First-principles data

Calculations on BaSr3S4 (P4/mmm, No. 123) with AM05 yield a calculated smallest direct gap of 2.361 eV.
Calculations on K2MnF4 (Fmmm, No. 69) with DFT-HSE06 yield a magnetic moment of 0.00 μB per atom.
Calculations on C18H12N2O2 (C2, No. 5) (pressurized to 6 GPa) with PET-OMat-S+D3(BJ) (machine-learned potential) yield a volume of 7.8 Å³ per atom.
Calculations on 2H-WSe2 (P6_3/mmc, No. 194) (shear strain of +1.12% between the [1-100] and [11-20] directions) with DD-RSH-CAM yield a calculated band gap of 1.49 eV. Experiment gives unstrained WSe2 (2H, P63/mmc) a band gap of 1.2 eV (bulk, indirect).
With DFT-PBEsol, we obtain for ScAgCu2F8 (I-4, No. 82) (biaxial ε∥ = +3.6%, (001) plane) a largest spin moment on one atom of 0.673 μB, an energy relative to the unstrained cell of 15.72 meV/atom and a mean in-plane stress, positive in tension of 5.609 GPa.
Calculations on Sr2Pd4As3Bi (P-4m2) with DFT-PBEsol yield a calculated band gap of 0.00 eV.
With EAM (force field), we obtain for Ti2Ta5 (R-3m, No. 166) (under uniaxial strain of +1% in the [11-20] direction) a volume of 18.0 Å³ per atom.
With DFT-r2SCAN, we obtain for Sr4AgCu3 (Pmm2) (+0.5% uniaxial strain along [100]) a density of states within about 0.2 eV of the Fermi level of 0.539 states/eV per atom, an energy relative to the unstrained cell of -0.001 meV/atom and a uniaxial stress, positive in tension of 0.137 GPa.